First-principles data

W substituting for Al at the Σ5 (210)[001] symmetric tilt grain boundary in CsCl-type NiAl, substituting for Al 2.1 Å from the boundary plane, one solute atom per 0.73 nm² | r2SCAN (remark: not checked against measurements) | segregation energy relative to a substitutional site in bulk NiAl (negative = favorable segregation) -0.31 eV